Simulation summary

Compound; Symmetry; System; Method; Remark; Result; measured
Pb₂HfTiO₆; Fm3̄m; +2.4% uniaxial strain parallel to [110]; LDA+U; doubtful; hole effective mass (harmonic mean over directions) 0.443 m0; -
Hf₄TiCN₄; R3m; -; DFT-PBE; -; D(E) averaged from about 0.2 eV below to about 0.2 eV above E_F 0.307 states/eV per atom; -
ordered W₀.₅Mo₀.₅S₂; -; sheet, ΔL/L_0 = +1.5% along the in-plane direction orthogonal to a shortest lattice vector, other dimensions clamped; DFT-HSE06; -; calculated E_g (direct) 2.117 eV; -
wurtzite AlAs; P6₃mc; -; PBEsol+D3; -; calculated E_g (direct) 1.850 eV; AlAs (phase not stated): smallest direct gap 3.1 eV (2 K)
K₂TaNbO₆; Fm3̄m; under 5 GPa pressure; DFT-PBEsol; -; mean atomic volume 12.4 Å³/atom; -
Sc₂LaAlO₆; R3; -; DFT-PBEsol; -; E_f -3.46 eV/atom; -
ordered Sn₀.₂₅Si₀.₇₅O₂; C2/m; shear strain of +4.5% between the [100] and [010] directions; DFT-PBE; -; conduction-band effective mass 0.35 m0; -
HfTe2; P-3m1; -; vdW-DF-cx; -; mean atomic volume 29.8 Å³/atom; -
ReC₂; P6₃/mmc; -; DFT-PBEsol; -; ρ × λ parallel to the c axis 6.737 10⁻¹⁶ Ω m²; -
MnNi₅O₈; F4̄3m; -; PBE+U; -; maximum local spin moment 3.850 Bohr magnetons; -
CrFeCl₃Br₃; R3; -; DFT (LDA); doubtful; hole effective mass (harmonic mean over directions) 2.936 m0; -
Sc3Ga2N5; R-3m; on the lattice of Sc3In2N5; DFT-PBE; -; hole effective mass (harmonic mean over directions) 0.581 m0; -
Cu₂ZnSnO₄; P3̄m1; (0001) biaxial strain, ε_∥ = -1.5%, ε_⊥ = 0; DFT (LDA); -; D(E) averaged from about 0.2 eV below to about 0.2 eV above E_F 0.544 states/eV per atom; -
ZnSc₂TiO₆; R3; -; DFT (LDA); -; E_f -3.35 eV/atom; -
ordered MgSe₀.₄Te₀.₆; R3m; -; PET-OMAD-S (machine-learned potential); -; lowest ω_opt(Γ) (< 0 if imaginary) 22.64 1/cm; -
AuInTe₂; P6̄m2; -; DFT (LDA); -; mean atomic volume 32.7 Å³/atom; -